When diamond (Fd-3m) with Al on 1.56% of the C sites (2.8×10²¹ cm⁻³) (periodic array of neutral dopants, at the undoped r2SCAN lattice, no spin-orbit coupling) is calculated with TASK on r2SCAN geometries (remark: not checked against measurements; its carriers are neither clearly free nor bound), the dopant-induced CB edge shift (host-core reference) is 0.094 eV, the band-unfolding weight of the CBM state is 92 % and the Al character of the CBM is 1.9 %.

We ran LAK on r2SCAN+rVV10 geometries on iron-doped 2H-WS2 (P63/mmc) at a doping level of 7.7×10²⁰ atoms/cm³ (4.17% W-site substitution) (layered bulk crystal, neutral dopants repeated periodically, lattice constants of the undoped crystal (r2SCAN+rVV10), site symmetry -6m2, SOC excluded) (remark: not checked against measurements; another form is close in energy, and other methods may prefer it) and found that its dopant-induced CB edge shift (host-core reference) is 0.053 eV, its band-unfolding weight of the CBM state is 85 %, its Fe character of the CBM is 8.5 % and its minority-spin CBM minus majority-spin CBM is -0.109 eV.

When SiGe (F-43m) with Mn on 1.56% of the Si sites (3.7×10²⁰ cm⁻³) (ordered alloy, periodic array of neutral dopants, at the undoped r2SCAN lattice, no spin-orbit coupling) is calculated with LAK on r2SCAN geometries (remark: not checked against measurements), the dopant-induced CB edge shift (host-core reference) is 0.022 eV, the band-unfolding weight of the CBM state is 94 %, the Mn character of the CBM is 4.2 % and the minority-spin CBM minus majority-spin CBM is -0.037 eV.

We ran LAK on r2SCAN geometries on R3m-phase InGaZnO4 doped on the Ga site at Mn/(Mn + Ga) = 11.1 at.% (1.4×10²¹ Mn atoms/cm³) (Ga and Zn on separate crystal planes, periodically arranged neutral dopants, cell fixed to the undoped r2SCAN one, spin-orbit interaction omitted) (remark: not checked against measurements) and found that its dopant-induced CB edge shift (host-core reference) is 0.097 eV, its band-unfolding weight of the CBM state is 97 %, its Mn character of the CBM is 1.9 % and its minority-spin CBM minus majority-spin CBM is 0.029 eV.

When SiC (polytype 4H, P63mc) with 7.6×10²⁰ cm⁻³ of Tl impurities at 1.56% occupancy of the Si sublattice (charge-neutral periodic doping, hexagonal site bonded to 4 carbon atoms, cell fixed to the undoped r2SCAN lattice, dopant site symmetry 3m, no spin-orbit interaction) is calculated with HSE06 on r2SCAN geometries (remark: not checked against measurements; another form is close in energy, and other methods may prefer it), the dopant-induced CB edge shift (host-core reference) is 0.061 eV, the band-unfolding weight of the CBM state is 97 %, the Tl character of the CBM is 0.8 % and the minority-spin CBM minus majority-spin CBM is 0.007 eV.